Simulation summary

We ran HSE12 on In$_{2}$O$_{6}$PtSn [R3] and found that its electronic density of states near the Fermi level (within about 0.2 eV) is 0.236 states/eV per atom.
When Ta3B2 [P4/mbm] is calculated with HSE, the electronic density of states near the Fermi level (within about 0.2 eV) is 0.199 states/eV per atom.